Calculated properties

We ran r2SCAN on titanium nitride (space group Fm-3m, cubic) (in biaxial tension in (100), equal strains in the plane, free along its normal) (remark: past the first instability in r2SCAN) and found that its average biaxial true stress at 6% equibiaxial strain is 28.3 GPa, its average biaxial true stress at 8% equibiaxial strain is 33.1 GPa, its average biaxial true stress at 10% equibiaxial strain is 36.7 GPa, its average biaxial true stress at 12% equibiaxial strain is 39.0 GPa, its average biaxial true stress at 14% equibiaxial strain is 40.0 GPa and its average biaxial true stress at 16% equibiaxial strain is 40.4 GPa.
When one Fe atom on defect-free freestanding single-layer GaS is calculated with RPBE on r²SCAN+rVV10 geometries (remark: not checked against measurements), the barrier to cross the sheet from its most stable binding site is 2.01 eV.
When the reaction C2H4(g) → C2H4* (addition to dangling bonds; one C atom bonds to each site) at the two atoms of the upper terrace's last dimer (bare Si and bare Si) on clean Si(001)-(2×1) terraces separated by rebonded SB steps (4.73 nm² cell) is calculated with r²SCAN+rVV10 (remark: the steps were kept buckled, though a level form with spins is lower in some methods), the ZPE shift of the initial-state adsorption energy (before reaction) is 0.06 eV and the zero-point vibrational energy (ZPVE) correction to the reaction energy of the product relative to the separated reactants is 0.10 eV.
When an O atom (bonded to 2 In and 1 Ga; 3.73 Å from the defect) at interstitial H (charge -1; as a hydroxyl; nearest metals Ga at 2.4 Å, In at 2.6 Å, In at 2.7 Å, In at 2.8 Å and In at 3.2 Å) in amorphous In-Ga-Zn oxide (In:Ga:Zn = 4:1:1) is calculated with r2SCAN (remark: not checked against measurements; a learned potential made the glass; metals trap two of the electrons, and in HSE06 such forms are almost never as stable as charge +1; includes a lasting rearrangement of the glass; without the cell's charged background, about 0.2 eV higher per unit of positive charge; with the core hole its sign may differ), the O 1s binding energy shift in the initial-state approximation, relative to the O mean in the pristine film is -0.14 eV and the initial-state O 1s core-level binding energy shift relative to the same atom in the defect-free structure is 0.10 eV.
When the reaction H2O + GeH2(OH)(SiH3) → H2 + GeH(OH)2(SiH3) in aqueous solution (undissociated molecules at 1 mol/L in pure water, no explicit solvent) is calculated with PBE0-D3(BJ)/SMD//B3LYP-D4 (remark: checked against only a few measurements), the ΔG_rxn at 25 °C is -11.5 kJ mol⁻¹.
When [Fe(H2O)6]³⁺ + CH5N ⇌ [Fe(CH5N)(H2O)5]³⁺ + H2O in water (ligand, in any protonation state: methylamine) is calculated with r²SCAN-D4/SMD//B3LYP-D4 with no outer waters (remark: the same calculation in ωB97M-V/SMD missed its lab check; the method's mean absolute error on like measurements is 8.8 log units), the log10 of the association constant at 25 °C is 6.7.
We ran LAK on r²SCAN geometries on an O atom (bonded to 1 In, 2 Ga and 1 Zn at 1.85 to 2.44 Å) in In-Ga-Zn oxide (amorphous, 1:2:1 metal atomic ratio) (defect-free, quenched sample 2) (remark: such values missed their lab check; a learned potential made the glass) and found that its ¹⁷O QCC (C_Q) is -3.08 MHz.
When a surface Ni atom (bonded to 4 Si, and to Xe of the adsorbate; 0.1 Å above the adsorbate-free surface's top heavy atom) beside reacted XeF2 (split into Xe (on Ni) and 2 × F (on Si)) on clean NiSi(010) slab (Miller indices referred to the Pnma cell with b shortest) (coverage 0.89 per nm²) is calculated with r²SCAN ΔSCF on r²SCAN+rVV10 geometries (remark: its lab check passed, but had no case like this; the thin slab distorts; the surface is metastable, as it has a lower form; its calibration, in a metal, may not carry over; other products may be lower), the Ni 2p3/2 XPS peak position on a Fermi-referenced binding-energy scale calibrated with one measured line is 852.86 eV.
When the gas-phase ion-pair formation e⁻ + InCl2(OtBu) → InCl2⁻ + OtBu⁺ (rearranged) + e⁻ is calculated with PBE0-D3(BJ)//ωB97X-D3(BJ) (remark: not checked against measurements), the thermochemical threshold E_th(0 K) is 5.54 eV.
When methoxo(methyl)bis(methylcyclopentadienyl)hafnium adsorbed on a full inhibitor layer of bis(dimethylamino)dimethylsilane (bound by SiMe2(NMe2)2 + H* → SiC4H12N* + C2H7N; 1.7 per nm²), less one molecule per cell, on amorphous HfO2 with 6.7 OH per 100 Å² of surface (1.19 nm² cell) is calculated with transition-state theory on ωB97M-V//r²SCAN+rVV10 (remark: not checked against measurements; one patch of a glass that a learned potential made; with estimated vibrations), the Arrhenius E_des for intact molecular desorption at 250 °C is 1.44 eV, the log10 of the first-order rate constant for molecular desorption in s⁻¹ at 150 °C is 1.6, the log10 of the first-order rate constant for molecular desorption in s⁻¹ at 250 °C is 4.9 and the log10 of the first-order rate constant for molecular desorption in s⁻¹ at 350 °C is 7.1.
When the gas-phase reaction SnEtCl3 → SnCl3 + Et is calculated with CCSD(T)//PBE0-D3(BJ), the DH_298 (bond dissociation enthalpy) is 278.6 kJ mol⁻¹.
We ran ωB97M-V/C-PCM//B3LYP-D4 on H3PO4-assisted hydrolysis of the Si–N bond in the silicon nitride cluster model Si(NH2)3-N(SiH3)2 in aqueous solution (3 further explicit waters, etchant at 1 mol/L, associative path) (remark: this method missed its lab check; probably overstates the barrier, as another protonated group would leave first; ωB97M-V's Si-N barriers are far below those from measured etch rates) and found that its Δ‡G at 25 °C (greatest increase from the reactants or any preceding local minimum, counting those off the path) is 103.8 kJ mol⁻¹ and its log10(k_Eyring/s⁻¹) per bond at 25 °C with 1 mol/L etchant is -5.4.
We ran RPBE on r²SCAN+rVV10 geometries on isolated Mo atom on a suspended pristine 1T-PtSe2 monolayer (remark: not checked against measurements) and found that its barrier to cross the sheet from its most stable binding site is 2.47 eV.
We ran RPBE on rescaled rev-vdW-DF2 geometries on one Hf-for-Si substitution 2.7 Å deep in IrSi(011) with Si termination (axes b < a < c) (remark: the same calculation in rev-vdW-DF2 missed its lab check on pure metals; a whole plane shifted sideways, so it may depend on the slab's size; reference state: a whole plane shifted sideways, so it may depend on the slab's size) and found that its E_segr from a like site at 4.5 Å depth to this site (negative if exothermic) is -0.52 eV.
We ran r²SCAN with spin–orbit coupling + Boltzmann transport with a constant mean free path on antiperovskite La3InN (r2SCAN structure) (remark: not checked against measurements; without dispersion, so weakly bound layers or chains may lie too far apart) and found that its three-axis average of the transverse orbital MR at a field-mean free path product of 100 T nm is 1.2 %, its three-axis average of the transverse orbital MR at a field-mean free path product of 1000 T nm is 22 %, its three-axis-averaged longitudinal orbital magnetoresistance at Bλ = 100 T·nm is 0.34 % and its three-axis-averaged longitudinal orbital magnetoresistance at Bλ = 1000 T·nm is 3.3 %.
We ran ωB97M-V//ωB97X-D3(BJ) on the gas-phase ion-pair formation e⁻ + GeCl3(NEt2) → GeCl2(NEt2)⁺ + Cl⁻ + e⁻ (remark: not checked against measurements) and found that its thermochemical threshold E_th(0 K) is 7.41 eV.
When one Sc atom on free-standing pristine monolayer 1H-WSe2 (where it lands, in a periodic sheet of 81 atoms) is calculated with r²SCAN+rVV10, the HOMO energy referenced to vacuum at the atom-bearing face is -3.72 eV and the energy of the lowest unoccupied state referenced to the atom-side vacuum level is -3.42 eV.
We ran r²SCAN+rVV10//rev-vdW-DF2 on the reaction BHCl2* → BCl2* + H* on Rh(211) (remark: not checked against measurements; the slab's lower magnetic state isn't used) and found that its reaction energy E_rxn, non-interacting separate adsorbates is -0.32 eV.
When germanium (space group Fd-3m, cubic) (under a constant hydrostatic pressure of 4 GPa, in tension along [100], other stresses relaxed, stress and strain counted from the hydrostatic state) is calculated with HSE06 on r²SCAN geometries (remark: on a coarse k-mesh that may miss the band edges), the band-gap energy at the highest point of the r2SCAN stress–strain curve is 0.00 eV.
We ran DD-r²SCAN on Ta at an interstitial site (Ta_i) in 4H-silicon carbide (net spin 0 μB at charge +3 and 1 μB at charge +2) (remark: such barriers missed their lab check, and real ones can be far lower) and found that its E_b (Marcus), electron capture, q = +3 is 1.99 eV, its classical barrier to hole trapping by the defect in charge state +2, from configuration-coordinate curves is 0.42 eV and its Marcus barrier height for hole trapping at the defect with charge +2 is 0.27 eV.
When the Σ11 (113)[1-10] symmetric tilt grain boundary in CsCl-type RhAl is calculated with RPBE (remark: not checked against measurements), the specific grain boundary energy is 1.270 J/m².
We ran PBEsol + non-self-consistent spin-orbit coupling on rescaled r²SCAN geometries on a suspended 1.21 nm diameter [2-1-10]-oriented nanowire of tungsten carbide (space group P-6m2, hexagonal) (32 atoms per repeat, as W16C16, 300 K, current along the wire) (remark: not checked against measurements; functionals differ widely on its moments; its moments gain little, and may vanish with more k-points; run without spin, though it may be magnetic) and found that its ballistic Landauer conductance is 6.83 G₀, its ballistic electrical conductance divided by cross-section area is 0.466 ×10¹⁵ S/m², its ratio of ballistic conductance per cross-sectional area to that of the bulk is 1.56 and its electrical conductivity normalized to the bulk value for the same constant relaxation time is 1.08.
We ran a mean-field microkinetic model on RPBE//rev-vdW-DF2 (worse than guessing on published processes) on thermal ALD cycle RuCp(CO)2Et/purge/(CH3)2NNH2/purge for Ru growth on Ru(0001) (doses: 10 Pa for 2 s then 100 Pa for 10 s, with 5 s purges) (remark: this model missed its lab check; the model has no sink for the precursor's carbon, so any that stays limits growth) and found that its ALD window lower temperature limit, 50–400 °C scan is 400 °C.
When Ca incorporated on the Ga sublattice (Ca_Ga) in β-gallium(III) oxide (octahedral Ga site, charge -1, no free-carrier scattering, 1e20 defects/cm³) is calculated with PBEsol (partly with r²SCAN force constants) + T-matrix and Boltzmann transport (remark: the same calculation in r2SCAN missed its lab check on dopants that give free carriers; the longest shear waves are probably too slow), the average phonon-defect scattering rate at 1 THz due to the mass difference only is 0.016 ns⁻¹.
When Al(CH3CH(CH2)CH3)2(CH2CHCH2) adsorbed on Al/Ni-terminated NiAl(110) is calculated with detailed balance with unit sticking on optB88-vdW//rev-vdW-DF2 (remark: the same calculation in rev-vdW-DF2 missed its lab check on binding energies; some starts fell apart, so it may be short-lived), the log10 of the rate constant for desorption in s⁻¹ at 200 °C is 2.9, the log10 of the rate constant for desorption in s⁻¹ at 300 °C is 5.7 and the log10 of the rate constant for desorption in s⁻¹ at 400 °C is 7.6.
When one He atom in a-C:H network whose H atomic fraction is 36% (represented by C96H54) (at one cell's bottleneck, in a ring of 21 C atoms, centred 1.48 Å from the nearest atom of the undisturbed glass, closest contact He to H 1.77 Å) is calculated with transition-state theory on r²SCAN+rVV10 (remark: not checked against measurements; the glass is a bond-switching model; uncertain by an order of magnitude or more; a real film may be far more permeable), the log10 permeability coefficient (mol m⁻¹ s⁻¹ Pa⁻¹) for that cell at 25 °C, dilute gas is -21.6, the log10 permeability coefficient (mol m⁻¹ s⁻¹ Pa⁻¹) for that cell at 200 °C, dilute gas is -18.4 and the log10 permeability coefficient (mol m⁻¹ s⁻¹ Pa⁻¹) for that cell at 400 °C, dilute gas is -16.8.
When gaseous MoF(OH) (name: fluoro(hydroxo)molybdenum) is calculated with ωB97M-V without VV10//ωB97X-D3(BJ), the dipole moment is 2.12 D.
When an O atom (bonded to 2 Ga and 1 Zn; 3.94 Å from the defect) at an O vacancy (charge 0; the missing O was bonded to 3 In; nearest metals In at 1.7 Å, In at 1.9 Å, In at 2.0 Å, Zn at 3.1 Å and Zn at 3.4 Å) in amorphous InGaZnO4 of low density (4.75 g/cm³) is calculated with r2SCAN (remark: such values missed their lab check; a learned potential made the glass), the ¹⁷O QCC (C_Q) is 4.97 MHz and the asymmetry η_Q of the quadrupole coupling tensor is 0.42.
When an isolated pair of neutral Ru and Bi atoms (lowest electronic state found, relative to the separate atoms) is calculated with scalar-relativistic r²SCAN (remark: not checked against measurements; lacks spin-orbit coupling, which matters here), the pair interaction energy at an interatomic distance of 2 Å is 1.381 eV, the pair interaction energy at an interatomic distance of 2.2 Å is -1.125 eV and the pair interaction energy at an interatomic distance of 2.4 Å is -1.871 eV.
When the second intermediate in the aqueous cleavage of the Si-O bond of Si(OSi(OH)3)2F-OSi(OH)3 (a cluster model of SiO2) by HF2⁻ (3 further explicit waters, etchant at 1 mol/L, associative path; at this point: adduct) is calculated with ωB97M-V/SMD//B3LYP-D4, the Wiberg index of the scissile Si–O bond to the leaving group is 0.34, the IAO charge on the central Si atom is 2.00 e and the intrinsic atomic orbital (IAO) charge of the departing oxygen is -0.86 e.
We ran HSE06 on r²SCAN geometries (VASP) on interstitial sodium at a coherent (111) twin boundary in indium phosphide (space group F-43m, cubic) (a rotation twin, charge +1, relative to its lowest site in the bulk on the polar fault's lower-energy side) (remark: not checked against measurements; uncertain by about 0.005 eV from the potential step across the fault) and found that its E_site at d = 0.0 Å from the fault center (neighbors: 3 P, 3 In) is -0.253 eV.
We ran r²SCAN + Boltzmann transport with a constant mean free path on NaCu4S4 (space group P-3m1, trigonal) (r2SCAN structure) (remark: this method missed its lab check; so anisotropic that a polycrystal's value can lie far from the mean; numerically unsure, as it hardly conducts in one direction) and found that its apparent charge-carrier density from the modulus of the mean Hall constant at 295 K is 0.799 ×10²² cm⁻³.